Formula  Symmetry  Case  Method  Magnetic moment per atom [μB/atom]
Co (111)  Fm-3m  10.0-Å-thick slab  PBEsol+SOC  1.65
Al3Cr  -  (0001)-oriented slab, approximately 9 Å thick, with Zn on the outermost Al sites  MS0  0.91